According to SevenNet-0 (machine-learned potential), K5NaS3 (space group P-62m, #189) has a lowest q = 0 optical phonon frequency ν_opt (minus sign if imaginary) of -43.71 cm⁻¹. According to DFT (PBEsol), LiVO2 (space group R-3m, #166) (-3% strain along [0001], no Poisson relaxation) has a lowest q = 0 optical phonon frequency ν_opt (minus sign if imaginary) of 314.1 cm⁻¹.